1. orthorhombic CoFe3N4 in Fmm2, no. 42: MACE-MPA-0 (machine-learned potential) energy relative to the Pc order 1.860 meV/atom